[r²SCAN] triclinic In12C2PN3 (P1, No. 1): mean distance from P to its 6 nearest neighbours = 2.631 Å